PtAg₃Au₄ [Immm] / r2SCAN / electronic density of states at the Fermi level N(E_F): 0.26 per eV per atom
C₃₀H₃₈O₆ [P1̄] / r²SCAN+rVV10 shifted to the HSE06 gap / n(0): 1.79 / optical dielectric constant: 3.21 / refractive index at 589 nm: 1.93 / long-wavelength Δn: 0.545 / 589 nm birefringence: 0.831 / absorption threshold for vertical transitions at α = 1 μm⁻¹: 2.82 eV
Mg₃Ir₂In [Cmmm] / r2SCAN / Ir 5d projected DOS at the Fermi level (states/eV per Ir atom): 0.37 / In 5s projected DOS at the Fermi level (states/eV per In atom): 0.053 / In 5p projected DOS at the Fermi level (states/eV per In atom): 0.41
SrPtV2O8 [P-3m1] / HSE06 / computed band gap: 3.4 eV
Bi₃CoO₇ [Ama2] / r²SCAN+U / mean atomic volume: 13 A^3/atom
TlCuGaF₆ [C2] / r2SCAN / 300 K effective density of valence-band states N_V: 1.6e+21 per cm³ / splitting between the top valence band and the next same-spin band: 0.77 eV / energy separation between the spin-up and spin-down valence-band maxima: 0.59 eV
CoAsP [P2₁] / r2SCAN / hole mass along an axis tilted 6° from [101]: 0.37 m_0 / hole mass along the b-axis: 0.83 m_0 / hole mass along an axis tilted 5° from [101̄]: 1.1 m_0
BiInS2 [R-3m] / r²SCAN+rVV10 / real part of the dielectric function at 633 nm: 19 / ε″(633 nm): 28